[r2SCAN] CePdSb (space group P6_3/mmc, no. 194): maximum integrated spin magnetization within an atomic sphere = 1.05 μ_B, energy of the lowest competing magnetic order relative to the lowest altermagnetic order = -2.6 meV per magnetic atom; vs measured: CePdSb (phase not stated): ordered moment = 0.9 μB (for Ce, low temperature)
[r2SCAN] Zr2Fe2Ge2C (space group C2/m, no. 12): maximum integrated spin magnetization within an atomic sphere = 2.25 μ_B
[r2SCAN] NbVNiRh (space group Pmmm, no. 47): maximum integrated spin magnetization within an atomic sphere = 1.05 μ_B
[r2SCAN+rVV10] RbNpH2Cl8 (space group P-1, no. 2): maximum integrated spin magnetization within an atomic sphere = 2.14 μ_B